DFT results

With r2SCAN+rVV10, we obtain for the etch step (*O)3Si(OCH3) + HF(g) + H2O(g) → (*O)3SiF + CH3OH(g) + H2O(g) (HF replacing OCH3, with H2O as the proton's relay) on α-cristobalite SiO2(101) with 4.9 OCH3 per nm² (1.63 nm² cell) (remark: not checked against measurements) a total adsorption energy of the two co-adsorbed reactants (negative for exothermic adsorption) of -1.21 eV, a reaction energy ΔE_r (free reactants → free products) of -0.16 eV, a net energy change from separated reactants to separated products at the best site located of -0.29 eV, a ΔE_rxn from isolated reactants to adsorbed products (before desorption) of -0.52 eV and a combined desorption energy of the two volatile products of 0.36 eV.

With r2SCAN, we obtain for the complex formed by a W-for-Hf substitution and a La-for-Hf substitution (W_Hf–La_Hf) in monoclinic hafnium dioxide (in the q = +1 charge state) (remark: such values missed their lab check) an initial-state O 1s core-level binding energy shift relative to the pristine crystal for an atom 3.1 Å from the defect center of 0.39 eV, an initial-state O 1s core-level binding energy shift relative to the pristine crystal for an atom 3.2 Å from the defect center of 0.03 eV, an initial-state O 1s core-level binding energy shift relative to the pristine crystal for an atom 3.3 Å from the defect center of 0.86 eV, an initial-state O 1s core-level binding energy shift relative to the pristine crystal for an atom 3.6 Å from the defect center of -0.04 eV, an initial-state O 1s core-level binding energy shift relative to the pristine crystal for an atom 3.7 Å from the defect center of 0.81 eV and an initial-state O 1s core-level binding energy shift relative to the pristine crystal for an atom 4.0 Å from the defect center of -0.11 eV.